Simulation summary

Calculations on a (11-20)-oriented surface of ordered In0.5Al0.5P (space group P3m1) (t_film = 18.0 Å) with r²SCAN yield an E_vac − E_CBM of 3.82 eV. With HSE03, we obtain for the (110) surface of ZnSnSb2 (space group I-42d) (8.9 Å film) an E_vac − E_CBM of 4.36 eV. With r2SCAN+D3(BJ), we obtain for a nanosheet of In2SbI (space group P63mc) (1 layer thick) (remark: doubtful) an E_vac − E_CBM of 3.74 eV. Calculations on a sheet of BN (space group Fmm2) (1 layer) with r²SCAN yield an E_vac − E_CBM of 0.80 eV. In experiments on BN (cubic, F-43m), the electron affinity is -0.3 eV. Calculations on a (11-20)-oriented surface of Ga2AlAs3 (space group P3m1) (t_film = 6.0 Å) with r2SCAN+D3(BJ) yield an E_vac − E_CBM of 4.89 eV. Calculations on a (111)-oriented surface of vacancy-ordered double perovskite Cs2ZrI6 (t_film = 20.0 Å) with LDA yield an E_vac − E_CBM of 4.04 eV. With HSE06, we obtain for a (110)-oriented surface of CuInTe2 (space group I-42d) (t_film = 8.7 Å) an E_vac − E_CBM of 3.57 eV. With HSE06, we obtain for a (0001)-oriented surface of SnO2 (space group P3121) (t_film = 10.4 Å) an E_vac − E_CBM of 5.21 eV. As measured, SnO2 (rutile, P42/mnm) has an electron affinity of 4.5 eV (approximate, from conduction band minimum versus vacuum). Calculations on a (110)-oriented surface of Ga2Al2PN3 (space group Fmm2) (t_film = 4.8 Å) with HSE06@PBE yield an E_vac − E_CBM of 3.47 eV. With PBEsol, we obtain for a sheet of SnSi3H (with F for the outermost H) an E_vac − E_CBM of 6.00 eV. With vdW-DF-C09, we obtain for a sheet of ScCl3 (space group R-3) (1 layer) an E_vac − E_CBM of 4.20 eV. Calculations on a sheet of Al4In2Te3Se3 with r2SCAN+D4 (remark: doubtful) yield an E_vac − E_CBM of 3.58 eV. Calculations on a (11-20)-oriented surface of InGaAlAs3 (space group P3m1) (t_film = 4.1 Å) with PBE yield an E_vac − E_CBM of 3.47 eV. With LDA, we obtain for a nanosheet of GeBi2Te4 (space group R3m) (1 layer thick) (remark: doubtful) an E_vac − E_CBM of 4.40 eV. With rev-vdW-DF2, we obtain for the (110) surface of ScAlN2 (space group P4/mmm) (4.3 Å film) an E_vac − E_CBM of 2.86 eV. With HSE06@PBE, we obtain for the (11-20) surface of wurtzite SnC (space group P63mc) (5.3 Å film, hydrogen-capped) an E_vac − E_CBM of 1.69 eV.